clean (110) surface of Mo, reaction NH2* → NH* + H* (ligand's decomposition on a metal; following NH3 → NH2* + H), 1.12 nm² supercell by r2SCAN+rVV10 => d(N–H) at the TS (bond cleaved) 1.27 Å, lower-bound estimate of the transition structure's imaginary frequency 1082 cm⁻¹
α-cristobalite SiO<sub>2</sub>(101) at a hydroxyl coverage of 4.9 nm⁻² (one OH per silanol Si), reaction O-AlEt2* + NH2 → O-AlEt(CH2CH2)* + NH3 (hydrogen abstraction by a radical; following O-H* + AlEt3 → O-AlEt2* + C2H6; the grafted Al is bonded to one O and one OH of the surface), cell area 1.63 nm² by r2SCAN+rVV10 => TS bond length of the new N-H bond 1.54 Å, TS bond length of the scissile C-H bond 1.20 Å, lower bound on the imaginary barrier frequency ω‡ 381 cm⁻¹
Si(100)-2×1 with the dangling bond of every dimer atom saturated by one H, etch step (*Si)2(*SiH)SiH + NF2(g) → (*Si)2(*SiH)Si• + NHF2(g) (NF2• taking H), cell area 1.18 nm² by r2SCAN+rVV10 => N-H distance at the transition state (a bond that the reaction forms) 1.37 Å, scissile Si–H bond length in the transition structure 1.69 Å, TS imag. freq. (lower limit) 1306 cm⁻¹
bare tungsten(110), reaction toluidine → C7H8N* + H* (by N-H scission; toluidine = p-toluidine), surface cell area 1.13 nm² by r2SCAN+rVV10 => d<sub>TS</sub>(N–H) of the bond cleaved in the reaction 1.38 Å, lower bound on the imaginary frequency along the reaction coordinate at the transition state 1383 cm⁻¹